Within rev-vdW-DF2, an ultrathin sheet of ZrSeHI (parallel bilayer, Se-on-Zr stacking) (remark: doubtful) is found to have an EA of 2.9 eV.